DFT results

Task: estimate the PBEsol result for wolframite-type scandium orthotantalate (P2/c, No. 13) (uniaxial strain ∥ [010]: +2.4%).
Answer: calculated Eg (direct) 4.004 eV

Q: What does HSEsol give for CoTaGe₂ (P4/nmm, No. 129)?
A: The calculated energy gap is 0.00 eV.